Calculated properties

Within PW91, Ge3O8Si (Pmmm) (remark: doubtful: it includes the strain energy of another functional's geometry) is found to have an energy difference ΔE with respect to the Immm ordered configuration of 11.19 meV/atom.